{"compound": "RbNaNb2O6", "space_group": "Pm", "system": "on the lattice of KNaNb2O6", "method": "PBEsol", "remark": "without LO-TO splitting", "maximum zone-center phonon frequency (no LO-TO splitting) [1/cm]": 852}
{"compound": "hexagonal AsFeNi", "space_group": "No. 189", "method": "rev-vdW-DF2", "remark": "not the ground state; doubtful: the cells may be in different spin or electronic states, so their differences needn't come from the stated change", "density of states within about 0.4 eV of the Fermi energy [states/eV per atom]": 0.857}
{"compound": "rhombohedral zinc germanium nitride", "space_group": "No. 160", "method": "PBEsol", "elastic constant C44 [GPa]": 70.49, "Poisson's ratio νH in the Hill approximation": 0.290, "polycrystalline P-wave velocity [km s⁻¹]": 6.699, "isotropic aggregate VS [km s⁻¹]": 3.642, "Debye characteristic temperature from elastic data [K]": 535.8}
{"compound": "tetragonal CaCu2O4Si", "space_group": "No. 121", "method": "HSEsol", "volume [Å^3/atom]": 12}
{"compound": "orthorhombic AgLiSe", "space_group": "No. 67", "method": "PBEsol", "hole effective mass mh* harmonically averaged over directions [m_0]": 0.450, "Hill shear modulus [GPa]": 6.48, "E_Hill [GPa]": 18.30, "Poisson's ratio νH in the Hill approximation": 0.412, "polycrystalline P-wave velocity [km s⁻¹]": 2.915}
{"compound": "YSc2InN", "space_group": "P4/mmm", "method": "HSE06", "volume [Å^3/atom]": 19}
{"compound": "monoclinic GeO8Sc4", "space_group": "No. 12", "method": "PBEsol", "formation energy from the elements [eV per atom]": -3.1}
{"compound": "tetragonal CaIr2LaSn2", "space_group": "No. 99", "method": "optB88-vdW", "volume [Å^3/atom]": 24}
{"compound": "tetragonal AsGa2InP2", "space_group": "No. 119", "method": "LDA", "formation energy from the elements [eV per atom]": -0.3}
{"compound": "tetragonal NbO10P2Sb", "space_group": "No. 99", "system": "-1.6% biaxial strain parallel to (001)", "method": "r2SCAN", "static dielectric constant κ": 11}
{"compound": "orthorhombic BaPb3Se4", "space_group": "No. 65", "method": "PET-MAD-S 1.6 (machine-learned potential)", "remark": "without LO-TO splitting", "maximum zone-center phonon frequency (no LO-TO splitting) [1/cm]": 154}
{"compound": "rhombohedral In4SSeTe2", "space_group": "No. 160", "method": "r²SCAN+D3(BJ)", "hole effective mass mh* harmonically averaged over directions [m_0]": 0.187}